single O vacancy in the near-interface region of an amorphous Al2O3/(-201)-oriented β-Ga2O3 structure, 0.8 Å into the β-Ga2O3 from interface 2, at a site bonded to 3 Ga | r2SCAN meta-GGA (remark: one site in one model; a metastable level in HSE06; includes a wider rearrangement of the stack; the same calculation in HSE06 missed its lab check) | (+2/+1) charge-state transition level above the valence-band edge of β-Ga2O3: 2.51 eV